Simulation summary

Task: estimate the r2SCAN+D3(BJ) result for CuAl4InO8 (space group R3m) (remark: doubtful).
Answer: mean electronic relative permittivity 3.674 and long-wavelength refractive index (mean over directions) 1.917